Computed values

At the PBEsol on HSE06 geometries level, a B_Ga-Mn_Ga pair in hexagonal gallium nitride (charge +2, spin 1, about Cs symmetry, nucleus: Ga with 4 N at 1.92 to 2.00 Å, 3.16 Å from the atom with the most spin, mean of 2 alike) (remark: the isotropic part lacks core polarization) shows a ⁶⁹Ga isotropic hyperfine coupling of 30.4 MHz and an anisotropic part (A∥ − a_iso)/2 of the ⁶⁹Ga hyperfine interaction of 2.91 MHz.